Calculated properties

RPBE//PBE0-D3(BJ) predicts that the gas-phase reaction CH3N(CH3)CH2C(CH3)O → CH3N(CH2)CH3 + CH3CO (remark: not checked against measurements) has a reaction enthalpy at 298 K of 246.6 kJ/mol.
ωB97M-V//ωB97X-D3(BJ) predicts that the gas-phase silylation RuCl2(CO)3 + Si2H6 → Ru(SiH3)Cl(CO)3 + SiH3Cl (remark: not checked against measurements) has a reaction enthalpy at 298 K of -128.1 kJ/mol, a Gibbs energy of reaction at 100 °C and 1 bar of -128.1 kJ/mol, a Gibbs energy of reaction at 200 °C and 1 bar of -127.5 kJ/mol, a Gibbs energy of reaction at 300 °C and 1 bar of -126.7 kJ/mol and a Gibbs energy of reaction at 400 °C and 1 bar of -125.8 kJ/mol.
r2SCAN+rVV10//PBE0-D3(BJ) predicts that the gas-phase reaction RuCl2(CO)3 → RuCl(CO)3 + Cl (remark: not checked against measurements) has a reaction enthalpy at 298 K of 313.8 kJ/mol.
CCSD(T)//PBE0-D3(BJ) predicts that the gas-phase reaction RhCp(chd) + NH3 → Rh(NH2)(chd) + CpH (chd: 1,3-cyclohexadiene) (remark: not checked against measurements) has a reaction enthalpy at 298 K of 206.2 kJ/mol.
r2SCAN-D4//PBE0-D3(BJ) predicts that the gas-phase reaction SiHCl3 + H2O → SiHCl2(OH) + HCl has a reaction enthalpy at 298 K of -18.3 kJ/mol.
CCSD(T)//PBE0-D3(BJ) predicts that the gas-phase reaction HfCl3(StBu) → HfCl3(SH) + Me2C=CH2 (remark: not checked against measurements) has a reaction enthalpy at 298 K of 78.6 kJ/mol.
ωB97M(2)//PBE0-D3(BJ) gives the gas-phase reaction LaCp3 + NH3 → LaCp2(NH2) + CpH (remark: not checked against measurements) a reaction enthalpy at 298 K of 137.7 kJ/mol.
CCSD(T)//PBE0-D3(BJ) gives the gas-phase reaction BMe3 + NH3 → BMe2(NH2) + CH4 (remark: not checked against measurements) a reaction enthalpy at 298 K of -128.4 kJ/mol.
ωB97M-V//ωB97X-D3(BJ) gives the gas-phase oxidative addition Ru(CH3)Cp(CO) + HCl → RuH(CH3)CpCl(CO) (remark: this method missed its lab check on transition metals' reaction enthalpies; a species has a lower, rearranged form) a reaction enthalpy at 298 K of -92.8 kJ/mol, a Gibbs energy of reaction at 100 °C and 1 bar of -32.5 kJ/mol, a Gibbs energy of reaction at 200 °C and 1 bar of -16.3 kJ/mol, a Gibbs energy of reaction at 300 °C and 1 bar of -0.2 kJ/mol and a Gibbs energy of reaction at 400 °C and 1 bar of 15.9 kJ/mol.
ωB97M-V//ωB97X-D3(BJ) predicts that the gas-phase reaction MoF6 + CH3OH → Mo(CH3O)F5 + HF (remark: this method missed its lab check on transition metals' reaction enthalpies) has a reaction enthalpy at 298 K of -30.5 kJ/mol, a Gibbs energy of reaction at 100 °C and 1 bar of -33.2 kJ/mol, a Gibbs energy of reaction at 200 °C and 1 bar of -33.7 kJ/mol, a Gibbs energy of reaction at 300 °C and 1 bar of -34.2 kJ/mol and a Gibbs energy of reaction at 400 °C and 1 bar of -34.8 kJ/mol.
PBE0-D3(BJ)//ωB97X-D3(BJ) predicts that the gas-phase reaction TiCl4 + CH3OH → Ti(CH3O)Cl3 + HCl (remark: the same calculation in ωB97M-V missed its lab check on transition metals' reaction enthalpies) has a reaction enthalpy at 298 K of -16.5 kJ/mol.
ωB97M-V//PBE0-D3(BJ) predicts that the gas-phase reaction GeH3(NiPr2) → GeH4 + iPrN=CMe2 (remark: not checked against measurements) has a reaction enthalpy at 298 K of 56.4 kJ/mol, a Gibbs energy of reaction at 298 K and 1 bar of 9 kJ/mol, a Gibbs energy of reaction at 500 K and 1 bar of -23 kJ/mol and a Gibbs energy of reaction at 700 K and 1 bar of -55 kJ/mol.
ωB97M-V//ωB97X-D3(BJ) gives the homogeneous gas reaction in which TiI4 and Al(CH3)3 swap ligands to yield Ti(CH3)I3 and Al(CH3)2I (remark: not checked against measurements) a reaction enthalpy at 298 K of -17.4 kJ/mol, a Gibbs energy of reaction at 100 °C and 1 bar of -27.6 kJ/mol, a Gibbs energy of reaction at 200 °C and 1 bar of -31.4 kJ/mol, a Gibbs energy of reaction at 300 °C and 1 bar of -35.3 kJ/mol and a Gibbs energy of reaction at 400 °C and 1 bar of -39.4 kJ/mol.
r2SCAN-D4//ωB97X-D3(BJ) predicts that the gas-phase oxidative addition Ir(Me-amd)(CO)2 + H2 → IrH2(Me-amd)(CO)2 (Me-amd: N,N'-dimethylacetamidinate) (remark: the same calculation in ωB97M-V missed its lab check on transition metals' reaction enthalpies) has a reaction enthalpy at 298 K of -20.7 kJ/mol.
r2SCAN+rVV10//PBE0-D3(BJ) predicts that the gas-phase reaction Si(CH3)3(OCH(CH2N(CH3)2)(CH3)) → CH3N(CH3)CH2CHCH2 + Si(CH3)3(OH) (remark: not checked against measurements) has a reaction enthalpy at 298 K of 70.5 kJ/mol.
r2SCAN-D4//ωB97X-D3(BJ) gives the homogeneous gas reaction in which SiCl(CH3)3 and AlH3 swap ligands to yield SiHCl(CH3)2 and AlH2(CH3) (remark: not checked against measurements) a reaction enthalpy at 298 K of 6.4 kJ/mol.
ωB97M(2)//PBE0-D3(BJ) predicts that the gas-phase reaction AlH2(EtCp) → AlH2(cyclo[C(CH2)CHCHCHCH]) + CH3 (remark: not checked against measurements) has a reaction enthalpy at 298 K of 328.7 kJ/mol.
RPBE//PBE0-D3(BJ) gives the gas-phase reaction CoCp(CO)2 → Co(CO)2 + Cp (remark: not checked against measurements) a reaction enthalpy at 298 K of 310.8 kJ/mol.
PBE0-D3(BJ)//ωB97X-D3(BJ) gives the abstraction reaction Ga(C2H5)3 + OH → Ga(C2H4)(C2H5)2 + H2O in the gas phase a reaction enthalpy at 298 K of -118.8 kJ/mol.
ωB97M(2)//PBE0-D3(BJ) predicts that the gas-phase reaction TaCl5 + H2O → TaCl4(OH) + HCl (remark: not checked against measurements) has a reaction enthalpy at 298 K of -7.9 kJ/mol.
PW6B95-D3(BJ)//ωB97X-D3(BJ) predicts that the gas-phase insertion Zn(CH3)2 + SiCl2 → Zn(SiCl2CH3)(CH3) has a reaction enthalpy at 298 K of -183.4 kJ/mol.
PBE0-D3(BJ) predicts that the gas-phase reaction SiMe2Cl2 + NH3 → SiMe2Cl(NH2) + HCl has a reaction enthalpy at 298 K of 39.2 kJ/mol and a reaction entropy at 298 K and 1 bar of 2 J/(mol K).
PW6B95-D3(BJ)//ωB97X-D3(BJ) gives the gas-phase addition of Si2H6 to WO2Cl2 to form W(SiH3O)2Cl2 (remark: not checked against measurements; strong spin-orbit coupling is left out) a reaction enthalpy at 298 K of -73.8 kJ/mol.
r2SCAN-D4//PBE0-D3(BJ) gives the gas-phase reaction MoCl4 + NH3 → MoCl3(NH2) + HCl (remark: not checked against measurements) a reaction enthalpy at 298 K of 52.0 kJ/mol.
optB88-vdW//PBE0-D3(BJ) predicts that the gas-phase reaction CHF3 → CF2 + HF (remark: not checked against measurements) has a reaction enthalpy at 298 K of 231.2 kJ/mol.
r2SCAN-D4//PBE0-D3(BJ) predicts that the gas-phase reaction CoCl2(tmeda) + H2O → CoCl(OH)(tmeda) + HCl (tmeda: tetramethylethylenediamine) (remark: not checked against measurements) has a reaction enthalpy at 298 K of 96.6 kJ/mol.
r2SCAN-D4//PBE0-D3(BJ) gives the gas-phase reaction Rh(acac)(cod) + NH3 → Rh(NH2)(cod) + Hacac (acac: acetylacetonato, cod: 1,5-cyclooctadiene) (remark: not checked against measurements) a reaction enthalpy at 298 K of 176.3 kJ/mol.
ωB97M-V//ωB97X-D3(BJ) predicts that the homogeneous gas reaction in which TaF5 and SiH2Cl2 swap ligands to yield TaHF4 and SiHCl2F (remark: not checked against measurements) has a reaction enthalpy at 298 K of 24.9 kJ/mol, a Gibbs energy of reaction at 100 °C and 1 bar of 19.4 kJ/mol, a Gibbs energy of reaction at 200 °C and 1 bar of 17.7 kJ/mol, a Gibbs energy of reaction at 300 °C and 1 bar of 16.0 kJ/mol and a Gibbs energy of reaction at 400 °C and 1 bar of 14.3 kJ/mol.
r2SCAN-D4//PBE0-D3(BJ) predicts that the gas-phase reaction MoCl5 + SiH4 → MoHCl4 + SiH3Cl (remark: not checked against measurements) has a reaction enthalpy at 298 K of -10.3 kJ/mol.
ωB97M-V//PBE0-D3(BJ) gives the gas-phase reaction CH3CH2CHCH2 → CH2CHCH2 + CH3 a reaction enthalpy at 298 K of 314.6 kJ/mol.
ωB97M-V//PBE0-D3(BJ) predicts that the gas-phase reaction CHCCHCHCCH → CHCCHCCCH + H has a reaction enthalpy at 298 K of 429.1 kJ/mol.
ωB97M-V//ωB97X-D3(BJ) gives the gas-phase protolysis CuCl + HCOOH → Cu(HCOO) + HCl (remark: this method missed its lab check on transition metals' reaction enthalpies) a reaction enthalpy at 298 K of 41.7 kJ/mol, a Gibbs energy of reaction at 100 °C and 1 bar of 46.0 kJ/mol, a Gibbs energy of reaction at 200 °C and 1 bar of 46.9 kJ/mol, a Gibbs energy of reaction at 300 °C and 1 bar of 47.7 kJ/mol and a Gibbs energy of reaction at 400 °C and 1 bar of 48.5 kJ/mol.